Computed values

According to DFT-r2SCAN, BaTi4Cu2 (P4/mmm, no. 123) has a formation energy of -0.07 eV/atom.
According to r2SCAN+rVV10, Ti2Ni4P3 (Pm, no. 6) has a formation energy of -0.94 eV/atom.
At the DFT-r2SCAN level, Lu2ZrO5 (P2_1/c, no. 14) shows a formation energy of -3.81 eV/atom.
According to r2SCAN+rVV10, NiAu2As2 (P2_1/c, no. 14) has a formation energy of -0.09 eV/atom.
According to r2SCAN+rVV10, PtVSbS6 (P-1, no. 2) has a formation energy of -0.59 eV/atom.
At the DFT-r2SCAN level, Sr2Sc2O5 (Cmcm, no. 63) shows a formation energy of -3.42 eV/atom.
At the DFT-r2SCAN level, MgZn3S4 (C2, no. 5) shows a formation energy of -0.98 eV/atom.
According to DFT-r2SCAN, Ti6MnGe (P2_1/m, no. 11) has a formation energy of -0.23 eV/atom.
At the DFT-r2SCAN level, Li3C2I (Cm, no. 8) shows a formation energy of -0.45 eV/atom.
At the DFT-r2SCAN level, Mn4Si7 (P-4c2, no. 116) (nonmagnetic calculation) shows a formation energy of -0.24 eV/atom. Measurements on Mn4Si7 (P-4c2) find a formation enthalpy of -308.5 kJ/mol (298 K).
At the DFT-r2SCAN level, AlSiCN (P3m1, no. 156) shows a formation energy of -0.46 eV/atom.
At the r2SCAN+rVV10 level, KBi2VO6 (Cc, no. 9) shows a formation energy of -1.97 eV/atom.
According to DFT-r2SCAN, Fe2Al5Ge3 (Amm2, no. 38) has a formation energy of -0.11 eV/atom.
At the r2SCAN+rVV10 level, In2Ge2Te5 (R-3m, no. 166) shows a formation energy of -0.16 eV/atom.
According to DFT-r2SCAN, Cu3HfO5 (P1, no. 1) has a formation energy of -1.62 eV/atom.
At the DFT-r2SCAN level, BaCaPb2Sn2 (R-3m, no. 166) shows a formation energy of -0.56 eV/atom.